a two-atom system of uncharged He and Cl in free space (lowest electronic state found, relative to the separated-atom limit) was studied in scalar-relativistic Hartree-Fock (remark: not checked against measurements), where its pair potential V(r) at r = 0.05 Å equals 7010.0 eV, its pair potential V(r) at r = 0.07 Å equals 4489.2 eV, its pair potential V(r) at r = 0.1 Å equals 2683.8 eV, its pair potential V(r) at r = 0.125 Å equals 1893.7 eV, its pair potential V(r) at r = 0.15 Å equals 1403.7 eV and its pair potential V(r) at r = 0.2 Å equals 859.4 eV.
an isolated pair of neutral P and Xe atoms (lowest electronic state found, relative to the separate atoms) was studied in scalar-relativistic r2SCAN (remark: not checked against measurements), where its pair potential V(r) at r = 0.25 Å equals 8495.6 eV, its pair potential V(r) at r = 0.3 Å equals 5670.8 eV, its pair potential V(r) at r = 0.35 Å equals 3876.0 eV, its pair potential V(r) at r = 0.4 Å equals 2719.7 eV, its pair potential V(r) at r = 0.45 Å equals 1976.4 eV and its pair potential V(r) at r = 0.5 Å equals 1482.5 eV.